CoTeI [Pmmn, #59] by r2SCAN+rVV10 → field gradient Vzz (I) -28.9 ×10²¹ V/m², field gradient's asymmetry (I) 0.04, quadrupole coupling size (I) 480 MHz, highest NQR line (I) 144 MHz